First-principles data

| Compound | Case | Theory | Remark | Result |
|---|---|---|---|---|
| amorphous Al₂O₃ with 7.2 OH/nm² | reaction [C8H18O3P]H* + MoCl5 → [C8H18O3P]MoCl4* + HCl at a full inhibitor layer of octylphosphonic acid (bound by OctPO3H2 → OctPO3H2*; 4.5 per nm²), 1.11 nm² cell | HSE06-D3(BJ)//r²SCAN+rVV10 | not checked against measurements; from a constrained structure, not a true saddle; one patch of a glass that a learned potential made; the reference layer relaxed to a lower form; the slab has a lower form | transition-state energy referenced to the reactants at infinite separation 2.19 eV; reaction barrier from the adsorbed state 2.81 eV |
| amorphous HfO2 with 6.7 OH per nm² | reaction O-H* + HfCl4 → O-HfCl3* + HCl at a full inhibitor layer of methanethiol (bound by MeSH + OH* → CH3S* + H2O; 3.3 per nm²), 1.19 nm² cell | optB88-vdW//r²SCAN+rVV10 | not checked against measurements; one patch of a glass that a learned potential made | transition-state energy referenced to the reactants at infinite separation -1.00 eV; reaction barrier from the adsorbed state 0.50 eV; ETS(inhibited) − ETS(uninhibited), each at its best site 0.49 eV; reaction energy with the products still adsorbed, referenced to the separated reactants -1.44 eV; reaction energy between isolated reactants and isolated products -0.95 eV |
| amorphous SiO2 with 4.1 OH per nm² | reaction O-H* + Ru(tmm)(CO)3 → O-Ru(CO)3(tmm·H)* (Ru(tmm)(CO)3 = tricarbonyl(trimethylenemethane)ruthenium) at a full inhibitor layer of benzoic acid (bound by PhCOOH + OH* → C7H5O2* + H2O; 3.4 per nm²), 1.45 nm² cell | HSE06-D3(BJ)//r²SCAN+rVV10 | not checked against measurements; from a constrained structure, not a true saddle; one patch of a glass that a learned potential made; other bonds change too; the slab has a lower form | transition-state energy referenced to the reactants at infinite separation 2.90 eV; reaction barrier from the adsorbed state 3.46 eV; ETS(inhibited) − ETS(uninhibited), each at its best site 2.78 eV |
| bare TiN(100) | reaction Ru(cymene)(chd) → Ru(cymene)* + chd* (Ru(cymene)(chd) = (1,3-cyclohexadiene)(p-cymene)ruthenium) at a full inhibitor layer of butanethiol (bound by BuSH → C4H9S* + ½ H2; 5.6 per nm²), less one molecule per cell,, 1.78 nm² cell | r²SCAN+rVV10 | not checked against measurements; from a constrained structure, not a true saddle; the reference layer relaxed to a lower form | transition-state energy referenced to the reactants at infinite separation 8.00 eV; reaction barrier from the adsorbed state 8.68 eV |
| amorphous Si₃N₄ with 4.3×10¹⁴ cm⁻² NH₂ and 4.3×10¹⁴ cm⁻² NH | reaction N-H* + SiCl4 → N-SiCl3* + HCl, 1.16 nm² cell | r²SCAN+rVV10 | this method missed its lab check on barriers; a lower path may exist; an adduct forms first, over the path's highest saddle; its edge-sharing tetrahedra may be unusually reactive; one patch of a glass that a learned potential made; the slab has a lower form | transition-state energy (relative to the separated reactants, after an earlier step) -0.38 eV; transition-state energy of an earlier step on adsorption (relative to the separated reactants) -0.22 eV |
| bare (110) face of tungsten | reaction Al(iBu)3 → C12H26Al* + H* (by C-H scission; Al(iBu)3 = triisobutylaluminium) at a full inhibitor layer of (dimethylamino)trimethylsilane (bound by SiMe3(NMe2) → SiC5H14N* + ½ H2; 2.0 per nm²), 1.48 nm² cell | r²SCAN+rVV10 | not checked against measurements; the inhibitors move aside, over an unknown barrier | transition-state energy referenced to the reactants at infinite separation 0.76 eV; reaction barrier from the adsorbed state 1.60 eV; ETS(inhibited) − ETS(uninhibited), each at its best site 3.45 eV; reaction energy with the products still adsorbed, referenced to the separated reactants -0.30 eV |
| bare (0001) face of ruthenium | reaction [C4H11O3Si]H* + Ru(EtCp)2 → [C4H11O3Si]Ru(EtCp)* + EtCpH (Ru(EtCp)2 = bis(ethylcyclopentadienyl)ruthenium) at a full inhibitor layer of butyltrihydroxysilane (bound by Si(nBu)(OH)3 → SiC4H11O3* + ½ H2; 5.1 per nm²), 1.57 nm² cell | optB88-vdW//r²SCAN+rVV10 | not checked against measurements; from a constrained structure, not a true saddle | transition-state energy referenced to the reactants at infinite separation 4.29 eV; reaction barrier from the adsorbed state 5.16 eV |
| pristine TiC(100) | reaction [C4H9S]* + Ru(tmm)(CO)3 → [C4H9S]Ru(tmm)(CO)2* + CO (Ru(tmm)(CO)3 = tricarbonyl(trimethylenemethane)ruthenium) at a full inhibitor layer of butanethiol (bound by BuSH → C4H9S* + H*; 2.5 per nm²), 1.21 nm² cell | optB88-vdW//r²SCAN+rVV10 | not checked against measurements; a spectator ligand has slipped on or left its metal; from a constrained structure, not a true saddle | transition-state energy referenced to the reactants at infinite separation 0.94 eV; reaction barrier from the adsorbed state 1.74 eV |
| disordered RuO2 layer on Ru(0001), with 3.8 OH per nm² (a model of ruthenium's native oxide) | reaction Ru(EtCp)2 → C14H17Ru* + H* (by C-H scission, and then H2O leaves to the gas; Ru(EtCp)2 = bis(ethylcyclopentadienyl)ruthenium) at a full inhibitor layer of pyridine (bound by pyridine → pyridine*; 1.9 per nm²), less one molecule per cell,, 1.57 nm² cell | optB88-vdW//r²SCAN+rVV10 | not checked against measurements; a higher saddle may lie on the way; an unconfirmed saddle; its electronic state is in doubt; one patch of a glass that a learned potential made | transition-state energy referenced to the reactants at infinite separation -0.06 eV; reaction barrier from the adsorbed state 1.62 eV; ETS(inhibited) − ETS(uninhibited), each at its best site 0.47 eV |
| bare (111) face of copper | reaction [CHO2]* + Ru(tmm)(CO)3 → [CHO2]Ru(tmm)(CO)2* + CO (Ru(tmm)(CO)3 = tricarbonyl(trimethylenemethane)ruthenium) at a full inhibitor layer of HCOOH (bound by HCOOH → CHO2* + ½ H2; 6.7 per nm²), 1.48 nm² cell | optB88-vdW//r²SCAN+rVV10 | not checked against measurements; an unconfirmed saddle | transition-state energy referenced to the reactants at infinite separation 1.06 eV; reaction barrier from the adsorbed state 1.68 eV |
| AlN(0001) with 3/4 ML NH₂ and 1/4 ML NH₃ on the top-layer Al atoms | reaction Mo(PhEt)2 → Mo(PhEt)* + PhEt (Mo(PhEt)2 = bis(ethylbenzene)molybdenum), 1.00 nm² cell | r²SCAN+rVV10 | this method missed its lab check on barriers; a higher saddle may lie on the way; a lower path may exist; a structure isn't fully relaxed; an unconfirmed saddle; the polar slab has an unscreened field | transition-state energy referenced to the reactants at infinite separation 1.11 eV |
| bare (110) face of molybdenum | reaction Ta(NtBu)(NMe2)3 → Ta(NtBu)(NMe2)2* + NMe2* (Ta(NtBu)(NMe2)3 = (tert-butylimido)tris(dimethylamido)tantalum) at a full inhibitor layer of butanethiol (bound by BuSH → C4H9S* + ½ H2; 5.9 per nm²), less one molecule per cell,, 1.54 nm² cell | r²SCAN+rVV10 | not checked against measurements; from a constrained structure, not a true saddle; the inhibitors move aside, over an unknown barrier | transition-state energy referenced to the reactants at infinite separation 5.46 eV; ETS(inhibited) − ETS(uninhibited), each at its best site 9.34 eV |
| bare (0001) face of cobalt | reaction C4H7O* + H2 → butanal + H* at a full inhibitor layer of butanal (bound by butanal → C4H7O* + ½ H2; 6.1 per nm²), 1.47 nm² cell | rev-vdW-DF2//r²SCAN+rVV10 | r2SCAN+rVV10 missed its lab check on layers' densities and losses; a higher saddle may lie on the way; the reference surface relaxed to a lower form; the surface rearranged as it relaxed | transition-state energy referenced to the reactants at infinite separation 0.08 eV |
| hydroxyl-covered wurtzite ZnO(0001) (bridging OH coverage 5.6 nm⁻²) | reaction Ru(EtCp)2 → Ru(EtCp)* + EtCp* (Ru(EtCp)2 = bis(ethylcyclopentadienyl)ruthenium) at a full inhibitor layer of aniline (bound by aniline + OH* → C6H6N* + H2O; 4.9 per nm²), 1.44 nm² cell | HSE06-D3(BJ)//r²SCAN+rVV10 | not checked against measurements; from a constrained structure, not a true saddle; the polar slab has an unscreened field | transition-state energy referenced to the reactants at infinite separation 9.36 eV; reaction barrier from the adsorbed state 10.17 eV; ETS(inhibited) − ETS(uninhibited), each at its best site 8.83 eV |
| hydroxylated hexagonal La2O3(0001), with 10.0 OH per nm² | reaction O-H* + MoF6 → O-MoF5* + HF (with that O pulled off the surface in the product's settled form), 1.20 nm² cell | rev-vdW-DF2//r²SCAN+rVV10 | r2SCAN+rVV10 missed its lab check on barriers; a higher saddle may lie on the way; an unconfirmed saddle; the slab has a lower form; the surface has many forms, and lower ones may exist | transition-state energy referenced to the reactants at infinite separation -1.41 eV |